Calculated properties

With DFT (PBEsol), we obtain for the band of the Si-O stretch of OH bonded to Si (mixed with the bend of OH bonded to Si; motion of the slab's own bonds; one mode per cell) at the reacting site before the step O-Hf(OMe)3* + H2S → O-Hf(OMe)2(SH)* + MeOH (earlier: Hf(OMe)4 monomer binds at O-H and loses OMe as MeOH) on α-cristobalite SiO2(101) surface with 4.9 single silanol groups per nm² (1.6 nm² surface cell) a mean internuclear distance r of the bonds taking part in the stretch of 1.622 Å. Calculations on Ca on Ge's site in Ge4Se3S [P-1] (an ordered alloy, on the 2i site with 1 S + 2 Se neighbours at a mean 2.53 Å, in the growth that favours it most, with chemical potentials relative to the elements of -4.42 eV for Ca and 0 eV for Ge) with r2SCAN+rVV10 with HSE06 band edges (remark: not converged with the cell's size; not checked against measurements) yield a formation energy (charge 0, Fermi level at VBM) of 0.78 eV and a defect formation energy at mid-gap of 0.78 eV. Calculations on an Ir_i center in gallium nitride (charge 0, spin 1/2, about Cs symmetry, nucleus: Ga with 2 N at 1.85 to 1.88 Å and 1 Ir at 2.21 Å, 2.21 Å from the atom with the most spin) with DD-PBE0 on HSE06 geometries yield a C_Q(⁶⁹Ga) of 120 MHz and a net unpaired spin inside the atomic Voronoi polyhedron of -0.010 electrons. Calculations on an unsupported (111) nanosheet comprising 5 cationic layers of orthorhombic Pbcn-Hf0.5Zr0.5O2 (indices based on a 4.9 × 5.7 × 5.2 Å unit cell, layered Hf/Zr ordering, 1 adsorbed HF per face, 48 Å² surface cell) with r2SCAN+rVV10 (remark: not checked against measurements; it may have no barrier to the lower form; sensitive to the arrangement of H; only metastable; the k-mesh can miss a band edge) yield an ionisation potential referenced to the higher of the two faces' vacuum levels of 7.67 eV, an ionization energy of the surface with the lower vacuum level of 7.58 eV, an electron affinity (EA) at the higher-vacuum-level face of 2.87 eV, a χ (surface with lower E_vac) of 2.77 eV and a computed band gap E_g (counting any surface states) of 4.81 eV. Calculations on AlBrI2(ads) → AlBrI(ads) + I(ads) on Al-terminated D023-ZrAl3(110) with rev-vdW-DF2 (remark: this method missed its lab check; the saddle is mainly another motion than the bond's breaking) yield a reaction barrier measured from the adsorbed reactant of 0.01 eV and an E_TS relative to the gas-phase reactant of -2.56 eV. With RPBE on rescaled r2SCAN geometries, we obtain for the defect pair of platinum and off-center carbon, each replacing one nickel atom, in nickel monosilicide [Pnma, no. 62] (MnP-type, 96-site supercell, r = 3.28 Å (lattice-site spacing 2.65 Å), sharing 1 host neighbour(s), C environment 4 Si, 1 Ni) (remark: not checked against measurements; may include binding to the vacancy beside C; the interaction reaches far, so further shells and periodic images may matter) an E_b (positive if bound) of 0.260 eV. With r2SCAN meta-GGA, we obtain for NiSi2 [Fm-3m] (fluorite-type structure, in tension along [100], other stresses relaxed) a d(Si–Si) (most elongated Si–Si bond, tensile strain ε = 0%) of 2.692 Å, a d(Si–Si) (most elongated Si–Si bond, tensile strain ε = 1%) of 2.719 Å, a d(Si–Si) (most elongated Si–Si bond, tensile strain ε = 2.5%) of 2.759 Å, a d(Si–Si) (most elongated Si–Si bond, tensile strain ε = 5%) of 2.826 Å, a d(Si–Si) (most elongated Si–Si bond, tensile strain ε = 7.5%) of 2.894 Å and a d(Si–Si) (most elongated Si–Si bond, tensile strain ε = 10%) of 2.961 Å. Calculations on the gas-phase oxidative addition Ru(cymene) + HBr → RuH(cymene)Br (cymene: p-cymene) with ωB97X-D3(BJ) yield a Br···H separation in the product after cleavage of this bond of 2.85 Å, a MBO of the broken Br–H bond in the product of 0.00, a Ru-Br distance in the product (new bond) of 2.41 Å, a Ru–Br Mayer bond order in the product (new bond) of 0.90, a Ru-H distance in the product (new bond) of 1.60 Å and a Ru–H Mayer bond order in the product (new bond) of 0.92. Calculations on an H atom (neighbours In at 1.87 Å (which has 3 O), In at 2.04 Å (5 O), In at 2.41 Å (4 O); nearest O at 2.75 and 2.86 Å) at an O vacancy holding two H (charge 0; as two H on metals; the missing O was bonded to 4 In; nearest metals In at 2.1 Å, In at 2.2 Å, In at 2.4 Å, In at 2.9 Å and In at 3.9 Å) in amorphous In2O3 with LAK on r2SCAN geometries (remark: such values missed their lab check, which had only other elements; a learned potential made the glass) yield a NQCC C_Q for ²H of 0.041 MHz and an asymmetry parameter of the nuclear quadrupole interaction of 0.61. With G0W0@ωB97X-D3(BJ)//ωB97X-D3(BJ), we obtain for gaseous Rh(SiH3)(CO)3 (name: tricarbonyl(silyl)rhodium) (remark: not checked against measurements) a binding energy of occupied level 13 counted down from the HOMO, degenerate levels counted once of 19.5 eV, a binding energy of occupied level 14 counted down from the HOMO, degenerate levels counted once of 19.8 eV and a binding energy of occupied level 15 counted down from the HOMO, degenerate levels counted once of 35.5 eV. Calculations on a Mo atom (bonded to 5 Cl) of intact adsorbed MoCl5 on clean Si(100)-p(2×2) with buckled dimers (surface concentration Γ = 0.85 nm⁻²) with r2SCAN on r2SCAN+rVV10 geometries (remark: may be in another magnetic state; at best metastable, as a reacted form is lower; less sure, as electrons probably drifted into a level that the hole pulls down) yield a final-state partial charge on Mo from Bader analysis, including the charge of the core hole of 1.17 e, a Mo local magnetic moment (spin part, with core hole) of 0.19 μB and a change in adsorbate Bader electron population from the ground state to the core-hole state (overestimates electron transfer) of 0.99. With r2SCAN meta-GGA, we obtain for an O atom (bonded to 1 In and 3 Zn; to 4 Zn without the defect; 1.91 Å from the defect) at interstitial H (charge -1; as a hydroxyl; nearest metals Zn at 2.3 Å, Zn at 2.3 Å, Zn at 2.6 Å, In at 2.6 Å and In at 2.6 Å) in a-InZnO (In:Zn = 1:5) (remark: such values missed their lab check; a learned potential made the glass; metals trap two of the electrons, and in HSE06 such forms are almost never as stable as charge +1) a ¹⁷O QCC (C_Q) of -2.24 MHz and an asymmetry parameter of the nuclear quadrupole interaction of 0.85.